First-principles data

| Crystal | Symmetry | System | Functional | Remark | Result |
|---|---|---|---|---|---|
| w-AlN | - | B_Al-Hf_Al pair, charge state -1 | DFT (r2SCAN) | the ground state's spin is unsure | Bader atomic charge at a single N site (distance to defect centre: 1.5 Å) -2.12 e; Bader atomic charge at a single Al site (distance to defect centre: 2.3 Å) 2.39 e; q_Bader(N) averaged over 2 atoms 2.3 Å from the defect center -2.21 e; q_Bader(N) averaged over 2 atoms 2.4 Å from the defect center -2.33 e; Bader atomic charge at a single Al site (distance to defect centre: 2.7 Å) 2.39 e; Bader atomic charge at a single Al site (distance to defect centre: 2.9 Å) 2.39 e |
| wurtzite GaN | P63mc | In on Ga's site next to Zn on Ga's site, charge -1, atom: N with 2 Ga at 1.89 Å, 1 Zn at 2.00 Å and 1 In at 2.08 Å, 2.0 Å from the defect | DFT (r2SCAN) | - | N Bader charge q (ground state) -1.59 e; change in N Bader charge relative to the perfect crystal 0.02 e |
| hydroxylated (-111) surface of monoclinic HfO₂ with 2.3 terminal and 2.3 bridging OH groups per nm² | - | N atom (in C4H13N2OSn; bonded to 2 C and Sn, and to Hf of the surface) of the adsorbed product of the step O-Sn(NMe2)3* + H2O → O-Sn(NMe2)2(OH)* + HNMe2 (earlier: Sn(NMe2)4 binds at O-H and loses NMe2 as HNMe2), adsorbed at an areal density of 0.76/nm² | r2SCAN on r2SCAN+rVV10 geometries | the product may have lower forms | ground-state q_Bader(N) -1.25 e; net Bader charge of the core-ionized nitrogen atom, core-hole charge included -1.19 e; extra electrons in the adsorbate's Bader volumes with the core hole relative to the ground state (overestimate of charge transfer) 0.23 |
| α-cristobalite SiO₂(101) slab with single (Q3) silanols at a coverage of 4.9 nm⁻² | - | N atom (in a molecule with no bond to the surface; bonded to 2 C and Si; accepting an H bond from O) of intact adsorbed SiH3(NMe2), adsorbed at an areal density of 0.61/nm² | r2SCAN on r2SCAN+rVV10 geometries | - | ground-state q_Bader(N) -1.53 e; net Bader charge of the core-ionized nitrogen atom, core-hole charge included -1.33 e; extra electrons in the adsorbate's Bader volumes with the core hole relative to the ground state (overestimate of charge transfer) 0.10 |